DFT results

CaSn2As2 in R-3m by r2SCAN+rVV10 -> shear modulus 36 GPa, Young's modulus 86 GPa
platinum manganese in P4/mmm by r²SCAN -> shear modulus 95 GPa, Young's modulus 243 GPa